DFT results

Calculations on the H interstitial near the amorphous Al2O3/monolayer MoS2 interface (d = 6.5 Å from interface 1 into a-Al2O3, bonding: 1 O (q = +1), 2 Al (q = -1)) with HSE06+D3(BJ) (remark: one site in one model; shallow levels aren't counted) yield a charge state stable throughout the bandgap of single-layer MoS2 of 1 e.